Simulation summary

crystal & space group & case & functional & remark & result \\
\hline
Hg$_{3}$Cd$_{3}$STe$_{5}$ & Cm, monoclinic & Bi$_{Hg}$ center (site 1 of 3), 1 out of 9 & LDA & - & computed electronic gap between occupied and empty levels 0.000 eV \\
ordered HgSe$_{0.25}$Te$_{0.75}$ & R3m, rhombohedral & neutral Hg$_{i}$ center, 32-atom supercell & LDA & - & computed electronic gap between occupied and empty levels 0.000 eV \\
Al$_{2}$Ga$_{3}$InN$_{6}$ & P3m1, trigonal & C$_{N}$ center (site 4 of 6), 16.7% C substitution & LDA & - & computed electronic gap between occupied and empty levels 0.000 eV \\
AgBaAs & P6$_{3}$/mmc, hexagonal & - & optB86b-vdW & - & computed electronic gap between occupied and empty levels 0.000 eV \\
ordered InP$_{0.25}$As$_{0.25}$Sb$_{0.5}$ & Pmm2, orthorhombic & neutral V$_{Sb}$ center (site 1 of 2), 32-atom supercell & PBEsol & - & computed electronic gap between occupied and empty levels 0.000 eV \\
ordered Si$_{0.5}$Ge$_{0.25}$Sn$_{0.25}$ & P$\bar{4}$m2, tetragonal & at a (001) biaxial strain of +2% & AM05 & - & computed electronic gap between occupied and empty levels 0.059 eV \\
ordered PbSn$_{2}$Se$_{1.5}$Te$_{1.5}$ & P2/m, monoclinic & - & rev-vdW-DF2 & - & computed electronic gap between occupied and empty levels 0.041 eV \\
ordered W$_{0.25}$Mo$_{0.75}$S$_{2}$ & Pmm2, orthorhombic & neutral V$_{Mo}$ center (site 1 of 3), 24-atom supercell & r²SCAN+D3(BJ)-ATM & doubtful: the moment doesn't fit the electron count, so bands are partly filled on this k-mesh & computed electronic gap between occupied and empty levels 0.000 eV \\
As3P & R-3m & Bi substituting for P, 1 in 8 & PBEsol+D3(BJ) & - & computed electronic gap between occupied and empty levels 0.000 eV \\
MoSSe & P-6m2 & neutral S vacancy, 24-atom cell & rev-vdW-DF2 & - & computed electronic gap between occupied and empty levels 0.074 eV \\
Al$_{5}$N$_{2}$PAs$_{2}$ & R3m, rhombohedral & neutral V$_{Al}$ center (site 4 of 5), 30-atom supercell & PBE & - & computed electronic gap between occupied and empty levels 0.000 eV \\
ZrTiO4 & Pmc21 & P substituting for O (next to 1 Ti and 2 Zr), 1 in 16 & r2SCAN & - & computed electronic gap between occupied and empty levels 1.207 eV \\
bismuth telluride iodide & - & Si$_{Bi}$ center in a sheet, in-plane strain ε$_{xx}$ = ε$_{yy}$ = +0.75%, 25% Si & HSE06 & - & computed electronic gap between occupied and empty levels 0.823 eV; total spin moment m$_{s}$ of the cell 1 μB; maximum local spin moment 0.212 μB \\
AlGaInAs$_{3}$ & P3m1, trigonal & Si$_{Ga}$ center, 1 out of 4 & r2SCAN & - & computed electronic gap between occupied and empty levels 0.000 eV \\
InGaSb2 & P3m1 & Sn substituting for Sb (next to 1 Ga and 3 In), 5.56% Sn & RPBE & - & computed electronic gap between occupied and empty levels 0.000 eV \\
rocksalt lead(II) telluride & Fm$\bar{3}$m, cubic & Cl$_{Te}$ center, 1 out of 16 & LDA & - & computed electronic gap between occupied and empty levels 0.000 eV \\
hexagonal GST-147 & P$\bar{3}$m1, trigonal & - & rev-vdW-DF2 & - & computed electronic gap between occupied and empty levels 0.100 eV \\
In3P2Sb & P3m1 & Te substituting for P (site 1 of 2), 1 in 8 & LAK & - & computed electronic gap between occupied and empty levels 0.000 eV \\
PbSi$_{5}$C$_{6}$ & P3m1, trigonal & - & PBE & - & computed electronic gap between occupied and empty levels 0.196 eV \\
ordered Si$_{0.5}$Ge$_{0.5}$ & P$\bar{6}$m2, hexagonal & In$_{Si}$ center (next to 4 Ge), 25% In substitution & PBEsol & - & computed electronic gap between occupied and empty levels 0.000 eV \\
Ge7Si5 & P3m1 & Ga substituting for Si (site 4 of 5), 1 in 15 & rev-vdW-DF2 & - & computed electronic gap between occupied and empty levels 0.000 eV \\
ordered In$_{0.2}$Ga$_{0.6}$Al$_{0.2}$As & Cm, monoclinic & - & LDA & - & computed electronic gap between occupied and empty levels 0.000 eV \\
half-Heusler CoZrSb & - & Pb$_{Sb}$ center, 1 out of 8 & AM05 & - & computed electronic gap between occupied and empty levels 0.000 eV \\
manganese thiochromite & Fd$\bar{3}$m, cubic & neutral Cr$_{Mn}$ center, 28-atom supercell & PBE & - & computed electronic gap between occupied and empty levels 0.000 eV \\